Computed values

We ran r²SCAN, for the best-conducting or the mean polarisation on ScPtGe (No. 62) (remark: above a zero of ε1 at 1.56 eV that is too damped to count) and found that its lowest plasmon resonance energy (max-conductivity or avg. polarization) is 16.86 eV.
When a (110)-oriented ZrNbSi surface (No. 139) is calculated with DFT (PBEsol), the workfunction is 4.08 eV.
We ran r2SCAN meta-GGA on a (112)-oriented Ti6Ga2N surface (No. 123) and found that its E_surf is 2.00 J m⁻².
We ran r²SCAN+rVV10 on Ag2CdSiTe4 (I-42m) and found that its formation energy from the elements is -0.18 eV/atom.
We ran r²SCAN+U on melilite-type Ba2MgGe2O7 and found that its net spin moment is 0.00 μB per atom.
When BaAu2SiSe4 (I222) is calculated with a fit to the RPA's screening (on r²SCAN's bands), the range-separation parameter μ is 1.22 Å⁻¹.
When ordered ZrSn0.25Si0.75 (No. 11) is calculated with r²SCAN, Reuss's bound at 300 K, the B_R (300 K, r2SCAN) is 128.1 GPa.
We ran r²SCAN+rVV10 on CdPb2Bi2 (I4/mmm) and found that its net spin moment is 0.00 μB per atom.